- Hg2Zn4S3Se3 (P3m1), [0001] axis strained uniaxially by +1%: LDA energy relative to the unstrained cell 0.643 meV/atom, uniaxial stress, positive in tension 1.015 GPa
- intermetallic ScPt2Zn3 (P6/mmm), biaxial ε∥ = -0.5%, (0001) plane: PET-MAD-S 1.6 (machine-learned potential) energy relative to the unstrained cell 0.497 meV/atom, mean in-plane stress, positive in tension -0.990 GPa